Relaxed structures from a DFT study of one H2 molecule in amorphous Na2Si2O5

They can include metastable forms, forms that only their symmetry keeps from distorting, and reference structures, such as a clean host or a free molecule. Many lattices were held, and may come from another functional. Learned potentials proposed many of the starting structures, and made any amorphous part.

A cell of the film with one added H2 (2 H, 24 Na, 60 O and 24 Si atoms), relaxed in r2SCAN+rVV10:
110
Lattice="11.727 -0.1606 0.0429 -0.1636 11.0935 -0.3904 0.0427 -0.3998 11.1736" pbc="T T T"
Si 5.938 8.54 -0.103
O 5.501 1.425 0.086
O 4.402 8.324 0.296
Na 0.039 10.547 0.475
O 6.303 5.491 0.594
Na 0.717 6.988 0.737
Na 9.564 7.523 1.032
O 6.913 8.411 1.214
O 1.021 1.588 1.431
Na 10.867 2.699 1.372
Na 7.751 3.79 1.524
Na 2.059 4.544 1.498
Si 3.636 8.059 1.715
O 3.594 1.308 1.841
Si 5.226 1.625 1.772
O 2.747 6.762 1.783
O 11.604 4.864 1.895
O 11.371 8.562 1.945
O 5.534 3.165 2.012
O 2.858 9.465 2.04
Na 4.842 5.359 2.154
O 6.122 0.592 2.558
Si 2.14 1.603 2.558
O 9.393 6.085 2.839
O 4.846 7.973 2.835
Si 6.465 8.211 2.809
Na 8.211 0.135 3.111
O 9.182 2.204 3.114
Si 10.897 5.423 3.18
O 2.228 3.033 3.338
O 6.909 6.7 3.337
Si 11.489 8.322 3.517
Si 2.328 10.03 3.453
O 1.85 0.396 3.649
O 7.017 9.373 3.713
O -0.042 6.837 3.848
Si 8.223 5.992 4.003
O 7.907 4.35 4.051
O 4.022 4.865 4.095
O 1.255 9.001 4.089
Si 9.186 3.272 4.265
Na 5.874 3.354 4.289
O 10.499 4.279 4.331
Na 2.276 6.583 4.461
O 10.436 8.984 4.5
Na 5.653 0.002 4.561
Si 3.177 3.601 4.6
O 3.485 10.156 4.589
H 11.356 1.118 4.721
Na 5.223 6.412 5.087
O 4.035 2.403 5.22
H 11.424 1.518 5.349
Na 8.447 8.927 5.306
O 8.564 6.566 5.43
O 2.07 4.295 5.613
Na 0.119 10.407 5.696
O 9.014 2.722 5.817
O 3.89 7.901 6.009
Si 3.821 9.463 6.042
Na 10.648 7.391 6.261
O 5.211 10.326 6.375
O 7.612 0.595 6.639
Na 9.93 4.869 6.752
O 0.356 5.92 6.827
Si 1.216 4.615 6.93
Si 8.127 2.1 7.032
Na 3.861 1.339 7.116
O 6.784 3.002 7.14
O 5.56 5.417 7.063
O 2.751 10.133 7.119
Si 6.639 10.548 7.147
O 0.302 3.254 7.209
Na 7.274 6.949 7.392
O 7.493 9.248 7.353
O 11.339 9.035 7.663
O 0.129 0.656 7.91
Si 5.877 4.131 7.907
Na 3.793 6.628 7.881
O 2.284 4.737 8.23
O 9.327 6.649 8.187
O 9.019 2.039 8.388
Si 0.545 2.146 8.359
O 4.531 3.305 8.451
Na 0.657 7.327 8.558
Si 11.506 10.285 8.631
O 2.168 2.166 8.683
Na 9.224 8.762 8.7
Si 2.626 9.691 8.729
O 6.415 0.255 8.939
O 2.684 8.156 8.976
Si 3.02 3.556 9.097
O 9.989 4.354 9.065
O 6.743 4.503 9.249
O 1.281 10.43 9.352
O 3.833 10.592 9.439
Si 9.82 5.933 9.521
Si 9.81 2.86 9.632
O 11.384 2.324 9.711
O 10.373 10.454 9.748
O 6.426 7.07 9.925
Si 5.525 -0.207 10.235
O 11.03 6.604 10.299
Na 8.547 0.432 10.358
Si 7.01 5.593 10.449
O 6.19 9.62 10.43
O 8.596 5.845 10.647
O 3.093 3.634 10.664
Na 2.527 1.198 10.88
Na 5.331 3.288 10.928
O 9.093 2.544 11

A cell of the film with one added H2 (2 H, 24 Na, 60 O and 24 Si atoms), relaxed in r2SCAN+rVV10:
110
Lattice="11.727 -0.1606 0.0429 -0.1636 11.0935 -0.3904 0.0427 -0.3998 11.1736" pbc="T T T"
Si 5.972 8.558 -0.255
O 5.586 1.423 -0.014
O 4.44 8.386 0.189
O 6.2 5.588 0.366
Na 0.185 10.587 0.399
Na 0.746 7.033 0.638
Na 9.583 7.63 0.877
Na 8.18 1.52 1.036
O 6.963 8.359 1.049
Na 11.116 2.785 1.066
O 1.255 1.659 1.255
Na 7.888 4.4 1.334
Na 2.126 4.56 1.378
Si 3.682 8.078 1.601
Si 5.405 1.66 1.681
O 2.798 6.778 1.662
O -0.028 5.075 1.754
O 11.379 8.601 1.848
O 3.808 1.292 1.929
O 5.738 3.206 1.853
Na 4.828 5.326 1.986
O 2.87 9.462 1.96
O 6.449 0.698 2.408
Si 2.279 1.637 2.468
Si 6.539 8.137 2.64
O 9.423 6.058 2.688
O 4.91 7.997 2.71
O 9.332 2.109 3.007
Si 10.946 5.443 3.066
O 2.299 3.065 3.246
O 6.949 6.607 3.158
Si 11.461 8.371 3.421
Si 2.306 10.055 3.351
Na 8.559 -0.013 3.543
O 1.84 0.424 3.506
O 7.127 9.259 3.571
O -0.074 6.888 3.769
O 7.992 4.285 3.875
Si 8.265 5.933 3.871
O 4.069 4.899 3.967
O 1.216 9.056 4.005
Si 9.279 3.224 4.122
Na 5.665 -0.192 4.221
Na 5.936 3.365 4.202
O 10.561 4.269 4.19
Na 2.294 6.626 4.372
O 10.386 9.066 4.368
Si 3.222 3.657 4.518
O 3.461 10.201 4.477
Na 5.258 6.458 4.93
O 4.073 2.47 5.156
O 8.585 6.5 5.303
Na 8.443 8.789 5.264
O 2.1 4.369 5.506
Na 0.074 10.466 5.611
O 9.079 2.683 5.673
O 3.89 7.914 5.83
Si 3.886 9.478 5.896
O 5.324 10.288 6.085
Na 10.685 7.414 6.211
O 7.694 0.591 6.519
Na 9.94 4.877 6.659
Si 1.241 4.623 6.842
O 0.358 5.916 6.758
Si 8.17 2.109 6.908
O 5.582 5.418 6.878
Na 3.972 1.343 7.015
O 6.816 3.01 6.955
Si 6.667 10.552 6.994
O 0.356 3.246 7.117
O 2.933 10.161 7.058
O 7.499 9.247 7.246
Na 7.28 6.963 7.313
O 11.412 9.051 7.561
Si 5.903 4.135 7.726
Na 3.811 6.61 7.694
O 0.177 0.661 7.865
O 2.32 4.748 8.136
O 9.34 6.74 8.114
O 9.022 2.121 8.275
Si 0.565 2.161 8.301
O 4.57 3.317 8.313
Na 0.677 7.339 8.495
Si -0.105 10.422 8.53
O 2.189 2.191 8.639
Si 2.745 9.662 8.644
O 6.276 0.267 8.712
Na 9.191 8.915 8.703
O 2.753 8.117 8.835
O 9.983 4.396 8.945
Si 3.071 3.573 9
O 6.786 4.543 9.052
O 1.414 10.418 9.236
Si 9.82 5.966 9.424
Si 9.781 2.9 9.539
O 3.896 10.529 9.459
O 11.363 2.36 9.626
O 6.42 7.123 9.721
O 10.6 10.381 9.78
Si 5.606 -0.208 10.115
H 8.26 0.159 10.148
H 8.995 -0.005 10.231
Si 6.983 5.649 10.246
O 11.033 6.595 10.232
O 6.27 9.632 10.311
O 8.567 5.868 10.539
O 3.206 3.657 10.564
Na 2.705 1.176 10.737
Na 5.455 3.262 10.743
O 9.115 2.74 10.963

A cell of the film with one added H2 (2 H, 24 Na, 60 O and 24 Si atoms), relaxed in r2SCAN+rVV10:
110
Lattice="11.9785 -0.1079 0.102 -0.11 11.6642 -0.7578 0.1004 -0.7561 10.7014" pbc="T T T"
O 2.893 7.901 -0.36
O 4.651 5.934 -0.332
O 9.957 9.934 -0.253
Na 1.347 10.472 -0.288
Si 8.432 9.39 -0.16
O 7.429 10.693 -0.053
Si 4.414 7.499 0.013
O 4.04 1.732 0.571
O 2.159 4.275 0.931
O 9.778 6.281 0.897
O 10.522 0.956 0.959
Na 4.352 4 1.004
O 8.202 8.495 1.154
Na 0.327 2.742 1.308
Na 11.832 7.577 1.256
Na 8.754 2.409 1.423
O 1.664 0.898 1.463
O 7.023 6.238 1.496
Si 8.526 6.906 1.623
O 4.745 7.676 1.606
O 0.543 9.797 1.699
Si 3.152 1.199 1.857
Na 6.289 9.689 1.942
Si 5.68 6.508 2.389
O 3.937 -0.116 2.513
Na 11.731 0.462 2.732
O 4.808 5.259 2.783
Na 10.69 4.922 2.878
H 8.941 -0.26 3.03
O 3.381 2.364 3.03
O 8.311 3.89 3.024
Na 2.39 4.926 2.974
H 8.941 11.295 3.01
O 0.639 6.377 3.08
O 8.809 7.082 3.238
Si 0.886 9.976 3.215
Si 3.842 11.025 3.318
O 11.904 2.829 3.599
Na 5.913 3.467 3.62
O 2.492 10.096 3.602
O 6.168 7.383 3.701
O 5.104 10.184 3.722
Na 3.911 8.238 4.082
O 0.27 8.79 4.18
Si 0.582 7.183 4.433
Si 7.656 7.16 4.433
O 0.315 -0.313 4.582
Si 8.341 4.194 4.585
Si 3.351 2.245 4.681
Na 10.069 8.742 4.9
Si 0.305 2.861 5.029
O 7.54 5.627 5.007
O 3.774 0.688 5.051
O 9.886 4.504 5.057
O 9.802 11.129 5.229
O 1.865 2.406 5.3
O 4.326 3.318 5.306
O 2.007 7.208 5.271
O 7.96 8.371 5.365
O 7.616 3.108 5.505
O 11.377 6.598 5.565
O 0.253 4.26 5.896
Si 11.388 0.01 5.986
O 11.392 1.652 6.002
Na 5.954 9.199 5.978
Na 5.492 5.437 6.135
Si 10.916 5.128 6.163
Na 2.693 10.933 6.177
Na 8.877 1.459 6.405
O 3.724 8.844 6.359
Na 5.846 2.309 6.673
Si 2.422 7.999 6.671
Na 8.613 9.897 6.825
O 10.594 8.965 7.107
O 0.313 -0.409 7.182
O 1.277 9.031 7.231
Na 3.011 3.911 7.271
O 6.139 7.298 7.32
Si 11.876 9.779 7.438
Na 8.253 4.171 7.595
O 10.292 5.19 7.613
O 2.55 6.83 7.795
O 5.193 4.105 7.923
O 6.648 10.339 8.084
O 7.638 1.992 8.198
Na 4.587 9.465 8.426
Na 10.503 7.25 8.492
Si 6.732 7.109 8.745
O 5.178 1.215 8.876
Na 0.826 0.949 9.023
O 11.767 10.46 8.968
O 7.051 5.528 9.143
O 3.041 -0.365 9.175
O 2.125 4.797 9.238
O 8.168 7.832 9.17
O 2.826 2.3 9.32
Si 5.801 4.468 9.322
Si 1.922 6.417 9.259
Si 6.641 1.768 9.394
O 9.214 -0.688 9.594
O 0.452 6.868 9.604
Si 3.752 0.966 9.652
Na 11.007 4.662 9.721
Si 10.381 10.704 9.845
O 0.315 2.939 9.904
O 5.604 7.647 9.896
Si 7.615 -0.761 10.031
Si 1.823 3.423 10.119
O 6.311 3.171 10.205
O 7.209 0.742 10.569

A cell of the film with one added H2 (2 H, 24 Na, 60 O and 24 Si atoms), relaxed in r2SCAN+rVV10:
110
Lattice="11.9785 -0.1079 0.102 -0.11 11.6642 -0.7578 0.1004 -0.7561 10.7014" pbc="T T T"
O 2.887 7.895 -0.359
O 4.643 5.925 -0.339
O 9.959 9.933 -0.25
Na 1.329 10.462 -0.294
Si 8.434 9.39 -0.149
Si 4.404 7.484 0.021
O 7.431 10.693 -0.033
O 4.038 1.737 0.557
O 2.162 4.295 0.921
O 9.773 6.279 0.903
O 10.517 0.954 0.97
Na 4.351 3.996 1.011
O 8.199 8.494 1.162
Na 0.325 2.758 1.303
Na 11.829 7.578 1.25
O 1.652 0.913 1.421
Na 8.753 2.423 1.405
O 7.018 6.238 1.506
Si 8.522 6.906 1.631
O 4.726 7.65 1.618
O 0.516 9.81 1.693
Si 3.138 1.202 1.832
Na 6.201 9.656 1.832
Si 5.677 6.494 2.405
O 3.909 -0.127 2.476
Na 11.747 0.467 2.728
O 4.811 5.239 2.795
Na 10.697 4.93 2.877
O 3.367 2.355 3.016
O 8.318 3.89 3.023
Na 2.377 4.926 2.977
O 0.633 6.388 3.079
O 8.806 7.084 3.245
Si 0.876 9.976 3.208
Si 3.827 11.008 3.277
O 11.939 2.844 3.597
Na 5.941 3.452 3.622
O 2.487 10.068 3.571
O 6.161 7.366 3.719
O 5.099 10.17 3.655
Na 3.906 8.235 4.074
O 0.254 8.798 4.177
Si 0.573 7.193 4.433
Si 7.657 7.154 4.444
O 0.342 -0.3 4.584
Si 8.355 4.192 4.586
Si 3.358 2.23 4.667
Na 10.052 8.776 4.891
O 3.757 0.663 5.019
Si 0.323 2.872 5.03
O 9.901 4.503 5.048
O 7.551 5.62 5.015
O 9.813 11.137 5.205
O 1.884 2.42 5.311
O 4.354 3.282 5.293
O 2.001 7.223 5.267
O 7.957 8.359 5.386
O 7.632 3.104 5.504
O 11.376 6.604 5.57
H 6.566 -0.148 5.946
O 0.264 4.27 5.899
Si 11.396 0.021 5.976
O 11.404 1.663 5.993
Na 5.951 9.152 6.006
Na 5.495 5.431 6.126
Si 10.92 5.13 6.163
Na 2.685 10.956 6.152
O 3.718 8.861 6.35
Na 8.871 1.445 6.391
H 6.715 -0.016 6.674
Na 5.871 2.309 6.67
Si 2.417 8.015 6.665
Na 8.609 9.923 6.817
O 10.586 8.982 7.102
O 0.31 -0.395 7.183
O 1.269 9.042 7.228
Na 3.031 3.872 7.272
O 6.117 7.285 7.347
Si 11.869 9.792 7.434
Na 8.249 4.168 7.596
O 10.288 5.19 7.609
O 2.553 6.851 7.793
O 5.215 4.099 7.919
O 6.635 10.327 8.112
O 7.654 1.99 8.216
Na 4.559 9.474 8.43
Na 10.498 7.257 8.475
Si 6.726 7.107 8.766
O 5.187 1.221 8.87
Na 0.832 0.944 9.044
O 11.759 10.466 8.968
O 3.043 -0.354 9.155
O 2.126 4.802 9.217
O 7.054 5.528 9.162
Si 1.919 6.421 9.249
O 8.163 7.835 9.181
O 2.829 2.309 9.31
Si 5.806 4.465 9.325
Si 6.647 1.769 9.403
O 9.205 -0.689 9.604
Si 3.756 0.974 9.637
O 0.449 6.869 9.597
Na 11.002 4.668 9.718
O 0.317 2.946 9.901
O 5.606 7.644 9.929
Si 10.376 10.705 9.851
Si 7.608 -0.764 10.05
Si 1.826 3.433 10.109
O 6.311 3.17 10.214
O 7.201 0.741 10.582

A cell of the film with one added H2 (2 H, 24 Na, 60 O and 24 Si atoms), relaxed in r2SCAN+rVV10:
110
Lattice="11.9785 -0.1079 0.102 -0.11 11.6642 -0.7578 0.1004 -0.7561 10.7014" pbc="T T T"
O 4.656 5.924 -0.31
O 2.892 7.885 -0.332
Na 1.362 10.47 -0.277
O 9.955 9.922 -0.225
Si 8.428 9.384 -0.13
Si 4.413 7.486 0.039
O 7.426 10.69 -0.03
O 4.054 1.726 0.594
O 2.173 4.272 0.949
O 9.778 6.292 0.917
O 10.52 0.939 0.997
Na 4.366 3.996 1.03
O 8.191 8.496 1.188
Na 0.332 2.745 1.336
Na 11.839 7.57 1.281
Na 8.739 2.399 1.43
O 1.671 0.901 1.468
O 7.024 6.233 1.525
O 4.745 7.666 1.633
Si 8.526 6.905 1.65
O 0.551 9.799 1.72
Si 3.156 1.196 1.875
Na 6.253 9.679 1.934
Si 5.682 6.501 2.419
O 3.935 -0.125 2.532
H 6.544 1.087 2.64
Na 11.755 0.461 2.755
O 4.807 5.253 2.811
Na 10.69 4.922 2.903
O 8.348 3.911 3.022
Na 2.386 4.925 2.992
O 3.382 2.357 3.051
O 0.637 6.373 3.104
Si 0.894 9.971 3.239
H 6.951 1.226 3.255
O 8.81 7.076 3.266
Si 3.846 11.018 3.339
O 11.93 2.827 3.63
Na 5.923 3.462 3.634
O 2.5 10.08 3.621
O 6.17 7.369 3.736
O 5.11 10.18 3.74
Na 3.907 8.231 4.096
O 0.269 8.787 4.201
Si 7.662 7.146 4.465
Si 0.577 7.179 4.458
O 0.338 -0.312 4.61
Si 8.355 4.182 4.59
Si 3.362 2.241 4.702
Na 10.063 8.763 4.905
O 7.55 5.608 5.033
O 3.773 0.68 5.071
Si 0.321 2.863 5.062
O 9.893 4.481 5.087
O 9.811 11.133 5.234
O 1.883 2.419 5.338
O 4.346 3.307 5.322
O 2.002 7.202 5.297
O 7.966 8.353 5.402
O 7.619 3.077 5.48
O 11.371 6.591 5.586
O 0.26 4.261 5.93
Si 11.398 0.01 6.006
O 11.41 1.651 6.031
Na 5.954 9.183 5.995
Na 5.483 5.435 6.146
Si 10.915 5.122 6.19
Na 2.69 10.934 6.199
Na 8.894 1.46 6.421
O 3.722 8.84 6.377
Na 5.858 2.296 6.683
Si 2.421 7.996 6.694
Na 8.617 9.91 6.831
O 10.592 8.964 7.126
O 0.313 -0.412 7.211
Na 3.024 3.888 7.287
O 6.134 7.288 7.348
O 1.276 9.027 7.257
Si 11.874 9.774 7.463
Na 8.227 4.184 7.579
O 10.281 5.187 7.635
O 2.556 6.83 7.82
O 5.209 4.097 7.939
O 6.652 10.329 8.102
O 7.638 1.993 8.207
Na 4.586 9.459 8.442
Na 10.495 7.247 8.513
Si 6.73 7.102 8.772
O 5.181 1.208 8.893
O 11.767 10.45 8.997
Na 0.826 0.94 9.059
O 3.05 -0.379 9.204
O 7.055 5.524 9.17
O 8.165 7.826 9.2
O 2.827 2.286 9.341
Si 5.808 4.461 9.343
O 2.137 4.786 9.251
Si 1.925 6.404 9.28
Si 6.645 1.763 9.405
O 9.219 -0.698 9.619
O 0.453 6.848 9.625
Si 3.759 0.956 9.674
Na 11.001 4.655 9.735
O 0.32 2.936 9.932
O 5.603 7.64 9.925
Si 10.382 10.691 9.876
Si 7.619 -0.77 10.049
Si 1.831 3.417 10.139
O 6.316 3.162 10.224
O 7.213 0.736 10.58

A cell of the film with one added H2 (2 H, 24 Na, 60 O and 24 Si atoms), relaxed in r2SCAN+rVV10:
110
Lattice="11.9785 -0.1079 0.102 -0.11 11.6642 -0.7578 0.1004 -0.7561 10.7014" pbc="T T T"
O 2.947 7.946 -0.419
O 9.957 9.934 -0.271
Na 1.37 10.54 -0.3
Si 8.431 9.384 -0.2
Si 4.476 7.54 -0.078
O 7.421 10.679 -0.078
O 4.057 1.769 0.575
O 2.162 4.321 0.938
O 9.814 6.279 0.877
O 10.516 0.956 0.974
Na 4.353 4.054 0.99
O 8.202 8.476 1.105
Na 0.327 2.788 1.318
Na 11.811 7.628 1.277
O 1.671 0.962 1.446
Na 8.746 2.418 1.391
O 7.07 6.202 1.483
O 4.881 7.762 1.488
Si 8.558 6.902 1.594
O 0.56 9.859 1.695
Si 3.157 1.246 1.856
H 2.627 7.882 2.064
Na 6.361 9.645 2.056
Si 5.717 6.566 2.328
H 2.161 7.394 2.394
O 3.919 -0.075 2.524
Na 11.761 0.499 2.729
O 4.795 5.36 2.747
Na 10.667 4.904 2.872
O 3.387 2.415 3.024
O 8.349 3.88 3.025
Na 2.376 4.927 3
O 0.55 6.324 3.151
O 8.849 7.116 3.204
Si 0.889 10.013 3.219
Si 3.839 11.072 3.329
O 11.903 2.845 3.605
Na 5.912 3.563 3.595
O 6.211 7.472 3.617
O 2.486 10.155 3.635
O 5.095 10.224 3.739
Na 3.913 8.258 4.088
O 0.263 8.799 4.146
Si 7.678 7.212 4.383
Si 0.549 7.198 4.463
O 0.307 -0.285 4.591
Si 8.346 4.235 4.577
Si 3.364 2.299 4.674
O 7.525 5.671 4.922
Na 10.077 8.824 4.885
Si 0.31 2.897 5.034
O 3.795 0.747 5.054
O 9.879 4.566 5.072
O 1.879 2.463 5.296
O 4.336 3.384 5.281
O 2.001 7.249 5.255
O 7.978 8.43 5.307
O 7.601 3.176 5.515
O 11.378 6.654 5.645
O 0.253 4.3 5.894
O 9.91 -0.488 5.985
Si 11.387 0.051 5.993
O 11.408 1.691 6.017
Na 5.96 9.206 5.973
Na 5.538 5.387 6.093
Si 10.915 5.163 6.186
Na 2.701 10.963 6.189
Na 8.839 1.469 6.347
O 3.734 8.855 6.377
Na 5.83 2.322 6.656
Si 2.418 8.021 6.664
Na 8.613 9.931 6.811
O 10.595 9.008 7.106
O 0.316 -0.372 7.188
Na 2.992 4.005 7.234
O 6.241 7.252 7.199
O 1.28 9.063 7.226
Si 11.88 9.814 7.441
Na 8.297 4.138 7.614
O 10.3 5.199 7.64
O 2.521 6.828 7.765
O 5.182 4.109 7.904
O 6.653 10.343 8.066
O 7.629 1.972 8.171
Na 4.576 9.521 8.442
Na 10.537 7.277 8.485
Si 6.782 7.098 8.646
O 5.169 1.219 8.867
Na 0.824 0.978 9.04
O 11.772 10.486 8.974
O 7.076 5.523 9.094
O 8.2 7.834 9.117
O 3.034 -0.344 9.199
O 2.136 4.826 9.243
O 2.829 2.326 9.332
Si 5.819 4.474 9.288
Si 1.936 6.446 9.255
Si 6.638 1.765 9.375
O 9.217 -0.673 9.594
O 0.477 6.903 9.632
Si 3.75 0.991 9.66
Na 11.044 4.699 9.727
O 5.624 7.663 9.74
Si 10.38 10.712 9.849
O 0.323 2.967 9.912
Si 7.615 -0.759 10.019
Si 1.831 3.453 10.125
O 6.323 3.178 10.176
O 4.785 5.204 10.336
O 7.2 0.743 10.556

A cell of the film with one added H2 (2 H, 24 Na, 60 O and 24 Si atoms), relaxed in r2SCAN+rVV10:
110
Lattice="11.9785 -0.1079 0.102 -0.11 11.6642 -0.7578 0.1004 -0.7561 10.7014" pbc="T T T"
O 4.655 5.857 -0.288
O 2.866 7.783 -0.292
H 3.527 9.887 -0.259
Na 1.287 10.524 -0.254
O 9.932 9.888 -0.234
Si 8.407 9.338 -0.137
Si 4.406 7.422 0.032
H 3.769 10.558 -0.041
O 7.399 10.635 -0.028
O 3.997 1.726 0.612
O 9.779 6.239 0.927
O 10.49 0.907 1.009
O 2.148 4.277 0.955
Na 4.349 3.978 1.055
O 8.19 8.449 1.184
Na 11.841 7.562 1.293
Na 8.725 2.403 1.407
Na 0.318 2.738 1.357
O 7.026 6.187 1.532
O 1.646 0.898 1.551
O 4.757 7.646 1.615
Si 8.527 6.862 1.652
O 0.556 9.784 1.739
Si 3.13 1.23 1.928
Na 6.297 9.602 2.051
Si 5.683 6.486 2.417
O 3.961 -0.037 2.612
Na 11.7 0.466 2.787
O 4.802 5.25 2.829
Na 10.691 4.911 2.918
O 8.299 3.845 3.05
Na 2.39 4.933 2.996
O 3.35 2.409 3.087
O 0.631 6.374 3.116
O 8.815 7.048 3.265
Si 0.896 9.977 3.255
Si 3.85 11.058 3.393
O 11.898 2.82 3.646
O 2.5 10.116 3.645
Na 5.901 3.454 3.659
O 6.177 7.395 3.704
O 5.106 10.205 3.792
Na 3.898 8.244 4.115
O 0.283 8.79 4.223
Si 7.655 7.137 4.454
Si 0.573 7.177 4.471
O 0.321 -0.313 4.62
Si 8.323 4.169 4.607
Si 3.336 2.272 4.738
Na 10.063 8.75 4.906
O 7.506 5.599 5.002
O 3.771 0.719 5.128
Si 0.289 2.859 5.078
O 9.861 4.5 5.084
O 9.791 11.113 5.23
O 1.993 7.185 5.318
O 1.853 2.422 5.366
O 4.317 3.343 5.351
O 7.965 8.345 5.386
O 7.595 3.091 5.537
O 11.357 6.594 5.591
O 0.223 4.258 5.939
Si 11.374 0 6.012
O 11.379 1.642 6.043
Na 5.952 9.147 6.009
Si 10.887 5.128 6.192
Na 5.479 5.367 6.152
Na 2.654 10.93 6.206
Na 8.832 1.41 6.398
O 3.707 8.835 6.386
Na 5.82 2.264 6.699
Si 2.409 7.988 6.71
Na 8.604 9.883 6.837
O 10.578 8.951 7.13
O 0.289 -0.421 7.215
Na 2.994 3.896 7.301
O 6.157 7.225 7.311
O 1.26 9.021 7.263
Si 11.857 9.765 7.469
Na 8.248 4.116 7.621
O 10.259 5.188 7.64
O 2.548 6.833 7.848
O 5.177 4.046 7.96
O 6.634 10.29 8.102
O 7.606 1.919 8.213
Na 4.56 9.485 8.41
Na 10.485 7.243 8.52
Si 6.721 7.04 8.748
O 5.145 1.167 8.918
Na 0.801 0.942 9.033
O 11.74 10.443 9
O 2.977 -0.358 9.2
O 2.073 4.763 9.234
O 7.048 5.463 9.161
O 8.147 7.775 9.196
O 2.804 2.294 9.349
Si 1.895 6.384 9.29
Si 7.48 10.848 9.302
Si 6.618 1.706 9.418
Si 5.801 4.405 9.353
O 9.19 -0.727 9.628
O 0.428 6.849 9.631
Si 3.711 0.954 9.688
Na 11.001 4.65 9.738
O 5.572 7.558 9.877
Si 10.352 10.666 9.881
O 0.289 2.909 9.956
Si 1.798 3.406 10.148
O 6.318 3.111 10.235
O 7.178 0.684 10.599

A cell of the film with one added H2 (2 H, 24 Na, 60 O and 24 Si atoms), relaxed in r2SCAN+rVV10:
110
Lattice="11.2105 -0.1747 -0.1091 -0.1745 11.1245 -0.1094 -0.1014 -0.1019 11.551" pbc="T T T"
Si 7.421 4.887 -0.006
O 6.493 6.333 0.088
Na 9.239 8.062 0.277
Na 0.562 1.406 0.406
Si 2.072 4.435 0.636
O 1.426 10.318 0.611
Na 6 2.647 0.702
Na 9.866 3.546 1.083
O 5.954 8.673 1.277
O 1.263 3.32 1.418
O 7.637 4.184 1.402
O 8.552 0.155 1.464
Si 6.313 7.078 1.508
O 2.761 5.505 1.709
O 10.918 8.475 1.849
Na 3.324 1.586 1.885
Si 0.536 9.985 1.976
O 5.26 0.073 2.069
Na 0.677 6.654 2.109
O 11.077 0.051 2.24
O 7.779 7.072 2.229
O 5.198 6.344 2.412
Si 5.434 9.74 2.442
O 4.677 3.69 2.47
Si 4.1 5.145 2.615
Si 9.569 0.6 2.657
O 9.708 2.133 2.999
O 4.123 8.924 2.996
O 1.668 9.993 3.165
Na 8.235 3.854 3.502
O 9.922 6.075 3.485
Na 5.417 1.825 3.558
Na 0.771 2.97 3.645
Si 8.442 6.82 3.707
O 6.493 9.715 3.686
Si 2.795 9.071 3.836
O 8.904 10.941 3.94
O 2.084 7.611 4.048
O 2.868 1.947 4.111
O 3.629 5.454 4.215
O 8.751 8.358 4.222
Na 10.99 8.267 4.347
O 0.993 5.351 4.536
Si 7.906 9.739 4.481
O 7.586 6.001 4.753
Si 2.337 6.194 4.844
Si 10.594 5.392 4.923
O 6.927 2.74 5.044
Na 5.768 4.837 4.952
O 9.992 3.958 5.185
Na 9.057 1.972 5.277
O 3.178 9.704 5.287
Si 3.21 1.85 5.631
H 5.729 7.485 5.614
O 4.806 1.408 5.927
O 10.46 6.551 5.999
O 7.648 9.903 6.032
H 5.205 7.583 6.142
O 0.549 9.708 6.094
Na 5.396 10.322 6.22
Si 2.004 10.248 6.311
O 2.277 0.76 6.444
Si 6.208 2.258 6.385
O 2.558 6.568 6.412
O 3.019 3.258 6.502
Na 9.837 10.538 6.541
Na 8.571 4.766 6.796
Na 8.379 7.71 6.865
O 5.549 3.652 7.069
O 7.034 1.466 7.476
Si 4.046 3.658 7.697
Na -0.023 8.012 7.731
O 2.545 9.828 7.79
Si 2.959 6.487 7.978
O 3.866 5.18 8.214
O 9.405 9.115 8.319
Na 7.382 10.461 8.325
O 8.03 6.257 8.55
O 3.901 7.714 8.452
O 10.44 0.461 8.644
Na 1.474 0.644 8.589
O 5.1 10.109 8.595
O 9.643 4.165 8.809
Si 3.748 9.334 8.769
O 3.893 2.643 8.921
O 1.637 6.415 8.894
Na 5.664 1.282 9.35
Na 5.937 5.835 9.3
Si 10.133 10.161 9.265
Na 8.156 2.495 9.395
Si 9.167 5.554 9.428
Na 10.913 2.543 9.498
O 10.491 6.603 9.676
O 0.502 9.793 9.676
O 1.698 1.949 10.237
Si 0.777 6.501 10.286
O 3.085 9.514 10.274
Si 3.199 2.42 10.441
O 6.629 3.899 10.409
O 7.31 0.435 10.594
Si 1.554 9.345 10.812
O 9.454 10.224 10.781
O 8.779 5.422 11.05
O 1.333 7.768 11.148
O 4.191 1.453 11.215
O 9.576 1.74 11.248
O 3.156 3.915 11.16
Na 5.162 10.605 11.247
O 0.888 5.256 11.311
Si 8.689 0.416 11.397
